HfPtSn (F-43m), element: Pt; r2SCAN+rVV10, harmonic; root-mean-square displacement of Pt along one axis at 298 K by r2SCAN: 0.062 Å